DFT results

formula  space group  system  functional  remark  result
Cr1 Ga1 Pd6  P4/mmm  -  PBEsol  -  lattice parameter a 3.852 Å; lattice constant c 7.671 Å
As3 Ca4 La2 O2  I4/mmm  (1 0 1) surface, 13.3 Å thick  LDA  doubtful: it includes the strain energy of another functional's geometry  surface energy σ 0.96 J/m^2
Ga1 Li1 Se2  I-42d  -  PBEsol  -  elastic stiffness constant C33 52.79 GPa; elastic stiffness constant C44 25.45 GPa; maximum zone-centre vibrational frequency of the computational cell 345.7 cm^-1; optical transition energy (median) 5.280 eV; Poisson's ratio νH in the Hill approximation 0.317; longitudinal wave speed cL in a polycrystal 3.829 km s⁻¹
C1 La6 O5  C2/m  neutral H(i), 36-atom supercell  r2SCAN  -  maximum displacement of a host atom from its unrelaxed position 0.173 Å
Nb3 Si2  P4/mbm  Ga(Nb) (4-fold site), 1 of 18 replaced  r2SCAN  -  lattice parameter a 6.715 Å; lattice constant c 3.495 Å; average bond length at the dopant site (4 nearest neighbors) 2.649 Å; lattice volume change on a per-atom basis -0.770 %
Cl6 Cs1 V1  C2/m  (0 1 0) surface, 10.3 Å thick  HSE03  -  theoretical smallest direct gap 1.687 eV
Ni2 Sb2 Sm1  P4/nmm  -  r2SCAN  not the ground state  mean atomic volume 19.9 Å³/atom
O5 Sc2 Si1  I4_1/amd  neutral V(Sc), 32-atom supercell  r2SCAN  -  mean outward relaxation of the nearest neighbours around the defect 0.220 Å; maximum displacement of a host atom from its unrelaxed position 0.351 Å